compound & space group & functional & result \\
\hline
Zr3Co2AuAl3 & P-62m & r2SCAN meta-GGA & Fermi-level DOS including spin-orbit effects 0.21 per eV per atom \\
Rb₂Pd₂NpSe₄ & C2/m & r2SCAN+rVV10 & Fermi-level DOS including spin-orbit effects 0.41 per eV per atom \\
SrPtAl2Si & I4mm & r2SCAN meta-GGA & Fermi-level DOS including spin-orbit effects 0.34 per eV per atom \\
Mo₅Sb₄ & I4/m & r2SCAN meta-GGA & Fermi-level DOS including spin-orbit effects 0.56 per eV per atom \\
V₆W₅Mn & Immm & r2SCAN meta-GGA & Fermi-level DOS including spin-orbit effects 0.60 per eV per atom; cohesion energy calculated with SO coupling 5.81 eV atom⁻¹ \\
PuMgBe2H8 & P-3 & r2SCAN meta-GGA & Fermi-level DOS including spin-orbit effects 0.13 per eV per atom \\
RhGa₂Sn & Cmcm & r2SCAN meta-GGA & Fermi-level DOS including spin-orbit effects 0.29 per eV per atom \\
SrPtGe & P-6m2 & r2SCAN meta-GGA & Fermi-level DOS including spin-orbit effects 0.72 per eV per atom \\
Nb₃RuPt₂ & Pmma & r2SCAN meta-GGA & Fermi-level DOS including spin-orbit effects 0.74 per eV per atom; cohesion energy calculated with SO coupling 6.40 eV atom⁻¹ \\
ZnPt₂RhO₆ & Cmmm & r2SCAN meta-GGA & Fermi-level DOS including spin-orbit effects 0.34 per eV per atom; cohesion energy calculated with SO coupling 4.28 eV atom⁻¹ \\
PdPb₂ & I4/mcm & r2SCAN meta-GGA & Fermi-level DOS including spin-orbit effects 0.51 per eV per atom \\
Hf2VPd4As4 & Pm & r2SCAN meta-GGA & Fermi-level DOS including spin-orbit effects 0.28 per eV per atom \\
Ba₂Ir₃PtSn₄ & P-4m2 & r2SCAN meta-GGA & Fermi-level DOS including spin-orbit effects 0.72 per eV per atom \\
KSrIrO₃ & C2/m & r2SCAN meta-GGA & Fermi-level DOS including spin-orbit effects 0.21 per eV per atom \\
La₃Ni₄Sn₄ & Immm & r2SCAN meta-GGA & Fermi-level DOS including spin-orbit effects 0.76 per eV per atom \\
ScHfAu₂Ga₂ & P-6m2 & r2SCAN meta-GGA & Fermi-level DOS including spin-orbit effects 0.64 per eV per atom \\
Mg2FeIr5Si2 & P4/mbm & r2SCAN meta-GGA & Fermi-level DOS including spin-orbit effects 0.26 per eV per atom; cohesion energy calculated with SO coupling 5.41 eV atom⁻¹ \\
HfRh3Si2 & C2/m & r2SCAN meta-GGA & Fermi-level DOS including spin-orbit effects 0.48 per eV per atom; cohesion energy calculated with SO coupling 6.10 eV atom⁻¹ \\
CaLa2Sn5 & Cmcm & r2SCAN meta-GGA & Fermi-level DOS including spin-orbit effects 0.44 per eV per atom \\
ThPa₄O₁₀ & R-3m & r2SCAN meta-GGA & Fermi-level DOS including spin-orbit effects 0.67 per eV per atom \\
CaZrIr₂Al & I-4m2 & r2SCAN meta-GGA & Fermi-level DOS including spin-orbit effects 0.52 per eV per atom; cohesion energy calculated with SO coupling 5.60 eV atom⁻¹ \\
Mg₂RuIrSn₄ & Amm2 & r2SCAN meta-GGA & Fermi-level DOS including spin-orbit effects 0.33 per eV per atom \\
CoRh₄Pt & P4/mmm & r2SCAN meta-GGA & Fermi-level DOS including spin-orbit effects 1.37 per eV per atom; cohesion energy calculated with SO coupling 5.12 eV atom⁻¹ \\
Sc₅Sb & P-62m & r2SCAN meta-GGA & Fermi-level DOS including spin-orbit effects 0.77 per eV per atom \\